formula	system	method	remark	result
polar orthorhombic (Pca21) ZrO2 with Y on 6.25% of the cation sites and Nb on 6.25% of the cation sites	stress-free, one quasi-random Zr28Y2Nb2O64 cell, uniform polarization reversal with the polar and spacer layers swapping roles	GGA-PBEsol	not checked against measurements	transition-state energy for polarization switching, relative to the initial polar state 33.7 meV per formula unit; energy of the polarization-reversed state with respect to the starting state, for a fixed dopant arrangement -1.4 meV per formula unit; ferroelectric polarization P<sub>s</sub> along c, half of the total reversal 2P_s 54.0 μC/cm²
wurtzite GaN with La on 16.7% of the cation sites	(0001) film at +2% biaxial strain, one quasi-random Ga40La8N48 cell, uniform polarization reversal through the layered hexagonal structure	r²SCAN	not checked against measurements	transition-state energy for polarization switching, relative to the initial polar state 385.9 meV per formula unit; energy of the polarization-reversed state with respect to the starting state, for a fixed dopant arrangement 6.6 meV per formula unit; ferroelectric polarization P<sub>s</sub> along c, half of the total reversal 2P_s 112.0 μC/cm²
Ge-alloyed polar Pca2₁ Hf<sub>0.5</sub>Zr<sub>0.5</sub>O<sub>2</sub> with Ge on 6.25% of cation sites	ε = +2% (biaxial), (111) film, Hf<sub>15</sub>Zr<sub>15</sub>Ge<sub>2</sub>O<sub>64</sub> SQS supercell, uniform P reversal along the tetragonal-mediated path	r2SCAN+rVV10	not checked against measurements; the tetragonal structure is distorted	transition-state energy for polarization switching, relative to the initial polar state 25.9 meV per formula unit; energy of the polarization-reversed state with respect to the starting state, for a fixed dopant arrangement 16.6 meV per formula unit; ferroelectric polarization P<sub>s</sub> along c, half of the total reversal 2P_s 37.5 μC/cm²; OOP spontaneous polarization 21.4 μC/cm²
La-substituted polar orthorhombic Hf<sub>0.5</sub>Zr<sub>0.5</sub>O<sub>2</sub> with La on 6.25% of cation sites and 1.56% of the O sites vacant to compensate it	-1% biaxially strained (111) film, disorder represented by a single Hf<sub>15</sub>Zr<sub>15</sub>La<sub>2</sub>O<sub>63</sub> SQS, concerted polarization flip, polar and spacer layers exchanging roles	r2SCAN+rVV10	not checked against measurements	transition-state energy for polarization switching, relative to the initial polar state 54.3 meV per formula unit; energy of the polarization-reversed state with respect to the starting state, for a fixed dopant arrangement 32.2 meV per formula unit; ferroelectric polarization P<sub>s</sub> along c, half of the total reversal 2P_s 50.2 μC/cm²; OOP spontaneous polarization 29.5 μC/cm²
boron-doped wurtzite AlN (25% of cation sites) with dopants only in alternate basal planes	mechanically free, Al<sub>36</sub>B<sub>12</sub>N<sub>48</sub> cell, homogeneous polarity inversion along the layered hexagonal pathway	GGA-PBEsol	not checked against measurements	transition-state energy for polarization switching, relative to the initial polar state 327.0 meV per formula unit; energy of the polarization-reversed state with respect to the starting state, for a fixed dopant arrangement 0.0 meV per formula unit
Nd-substituted polar orthorhombic ZrO<sub>2</sub> with Nd on 6.25% of cation sites and 1.56% of the O sites vacant to compensate it	stress-free, one SQS (Zr<sub>30</sub>Nd<sub>2</sub>O<sub>63</sub>), homogeneous switching, polar layers become spacers and spacers become polar	HSE06 on r2SCAN+rVV10 geometries	not checked against measurements	transition-state energy for polarization switching, relative to the initial polar state 32.9 meV per formula unit
wurtzite AlN with Yb on 8.33% of the cation sites	stress-free, one quasi-random Al44Yb4N48 cell, lowest unconstrained path found for polarization reversal in 48 formula units	DFT-LDA	not checked against measurements	transition-state energy for polarization switching, relative to the initial polar state 77.5 meV per formula unit
Ti-alloyed polar Pca2₁ HfO<sub>2</sub> with Ti on 6.25% of cation sites	-3% biaxially strained (111) film, disorder represented by a single Hf<sub>30</sub>Ti<sub>2</sub>O<sub>64</sub> SQS, concerted polarization flip, polar and spacer layers exchanging roles	GGA-PBEsol	not checked against measurements	transition-state energy for polarization switching, relative to the initial polar state 38.6 meV per formula unit; energy of the polarization-reversed state with respect to the starting state, for a fixed dopant arrangement 0.0 meV per formula unit; ferroelectric polarization P<sub>s</sub> along c, half of the total reversal 2P_s 61.5 μC/cm²
wurtzite AlN with In on 16.7% of the cation sites	(0001) film at +1% biaxial strain, one quasi-random Al40In8N48 cell, uniform polarization reversal through the layered hexagonal structure	GGA-PBEsol	not checked against measurements	transition-state energy for polarization switching, relative to the initial polar state 402.7 meV per formula unit; energy of the polarization-reversed state with respect to the starting state, for a fixed dopant arrangement 0.2 meV per formula unit; ferroelectric polarization P<sub>s</sub> along c, half of the total reversal 2P_s 125.2 μC/cm²
wurtzite GaN with 6.25% Be on the cation sublattice compensated by V_N on 2.08% of N sites	zero stress, single Ga<sub>45</sub>Be<sub>3</sub>N<sub>47</sub> SQS, homogeneous polarization switching via the nonpolar h-BN-like phase	HSE06 on r2SCAN+rVV10 geometries	not checked against measurements	transition-state energy for polarization switching, relative to the initial polar state 450.3 meV per formula unit
wurtzite GaN doped with 4.17% Sc on the cation sites	zero stress, one Ga<sub>46</sub>Sc<sub>2</sub>N<sub>48</sub> SQS supercell, best unconstrained minimum-energy path found for switching 48 f.u.	DFT-LDA	not checked against measurements	transition-state energy for polarization switching, relative to the initial polar state 116.0 meV per formula unit
cation–anion codoped Pca2₁ HfO<sub>2</sub> (Nb on 12.5% of cation sites, N on 6.25% of anion sites)	zero pressure, single Hf<sub>28</sub>Nb<sub>4</sub>O<sub>60</sub>N<sub>4</sub> SQS realization, uniform (no nucleation or domain walls) switching through the tetragonal phase	r2SCAN+rVV10	not checked against measurements; the tetragonal structure is distorted	transition-state energy for polarization switching, relative to the initial polar state 77.0 meV per formula unit; energy of the polarization-reversed state with respect to the starting state, for a fixed dopant arrangement 2.5 meV per formula unit; ferroelectric polarization P<sub>s</sub> along c, half of the total reversal 2P_s 54.6 μC/cm²
Te-alloyed polar Pca2₁ Hf<sub>0.5</sub>Zr<sub>0.5</sub>O<sub>2</sub> with Te on 3.12% of cation sites	zero pressure, single Zr<sub>16</sub>Hf<sub>15</sub>TeO<sub>64</sub> SQS realization, uniform (no nucleation or domain walls) switching through the tetragonal phase	GGA-PBEsol	not checked against measurements	transition-state energy for polarization switching, relative to the initial polar state 65.6 meV per formula unit; energy of the polarization-reversed state with respect to the starting state, for a fixed dopant arrangement 0.5 meV per formula unit; ferroelectric polarization P<sub>s</sub> along c, half of the total reversal 2P_s 52.5 μC/cm²
wurtzite-structure AlN containing 4.17 at.% calcium and 4.17 at.% silicon relative to total cations	zero stress, one Al<sub>44</sub>Ca<sub>2</sub>Si<sub>2</sub>N<sub>48</sub> SQS supercell, best unconstrained minimum-energy path found for switching 48 f.u.	GGA-PBEsol	not checked against measurements	transition-state energy for polarization switching, relative to the initial polar state 85.0 meV per formula unit
wurtzite GaN doped with 33.3% Y on the cation sites	ε = 0% (biaxial), (0001) film, Ga<sub>32</sub>Y<sub>16</sub>N<sub>48</sub> SQS supercell, collective wurtzite-to-wurtzite inversion via the layered-hexagonal geometry	r²SCAN	not checked against measurements	transition-state energy for polarization switching, relative to the initial polar state 322.8 meV per formula unit; energy of the polarization-reversed state with respect to the starting state, for a fixed dopant arrangement 0.5 meV per formula unit
wurtzite GaN with Lu on 41.7% of the cation sites	stress-free, one quasi-random Ga28Lu20N48 cell, lowest unconstrained path found for polarization reversal in 48 formula units	r2SCAN+rVV10	not checked against measurements	transition-state energy for polarization switching, relative to the initial polar state 68.1 meV per formula unit